First-principles data

According to WC, TaTi [Pm-3m, cubic] (1 + 1 superlattice) has a density of states within about 0.4 eV of the Fermi energy of 1.815 states/eV per atom. According to DFT-LDA, a 2D sheet of SiP (silicon phosphide) (two layers, turned 180°, P over Si) has an E_vac − E_VBM of 5.57 eV.